Simulation summary

the H-decorated V_Ga near the interface of Al0.25Ga0.75N grown pseudomorphically on GaN(0001) (4.2 Å into the Al0.25Ga0.75N from interface 1, the Ga face, (0001), of GaN against Al0.25Ga0.75N) was studied in r2SCAN (remark: one site in one model; a broken-symmetry spin state; the same calculation in HSE06 missed its lab check), where its transition level above valence band of GaN (+1/0) equals 0.06 eV.
a N_3≡Ge configuration, Ge substituting for the dangling-bond Ga, near the interface of SiO2 on the polar GaN faces (at a depth of 0.6 Å in GaN, measured from interface 1 between its Ga face (0001) and SiO2) was studied in HISS (remark: one site in one model; a metastable level in HSE06; the carrier is trapped on other atoms nearby; the same calculation in HSE06 missed its lab check), where its transition level above valence band of GaN (0/-1) equals 3.97 eV.
Within TASK, F on N's site with added H near the interface of Si3N4 on the polar faces of GaN (at a depth of 1.2 Å in GaN, measured from interface 1 between its Ga face (0001) and Si3N4) (remark: one site in one model; a metastable level in HSE06; includes a wider rearrangement of the stack; its rebonding leaves an atom further out short of a bond; the same calculation in HSE06 missed its lab check) is found to have a transition level above valence band of GaN (0/-1) of 3.00 eV.
Within TASK, interstitial O near the interface of Al2SiO5 on GaN(0001) (3.1 Å into the amorphous Al2SiO5 from interface 2, the N face, (000-1), of GaN against Al2SiO5, bonded to 1 Al + 1 O at charge +1, bonded to 1 Al + 1 Si at charge -2) (remark: one site in one model; a metastable level in HSE06; the defect moves or rebonds away from this site; the same calculation in HSE06 missed its lab check) is found to have a transition level above valence band of GaN (0/-1) of 1.26 eV.
a •N≡Ga3 dangling bond with an added F, near the interface of Al2O3 on GaN(0001) (at a depth of 1.3 Å in GaN, measured from interface 2 between its N face (000-1) and Al2O3) was studied in HSE06 (remark: one site in one model; a lower structure may be missing; the passivant doesn't stay bonded at the defect; the defect moves or rebonds away from this site; this method missed its lab check), where its transition level above valence band of GaN (0/-1) equals 1.29 eV.